Computed values

Q: What does HSE06 on r²SCAN geometries give for an In atom (bonded to 6 O; 3.67 Å from the defect) at an O vacancy (charge 0; the missing O was bonded to 1 In, 1 Ga and 2 Zn; nearest metals In at 1.7 Å, Zn at 1.9 Å, Zn at 2.1 Å, Ga at 2.6 Å and In at 3.3 Å) in amorphous InGaZnO4 (remark: such values missed their lab check, which had only other elements; a learned potential made the glass)?
A: The ¹¹⁵In NMR quadrupolar coupling parameter C_Q is 222 MHz.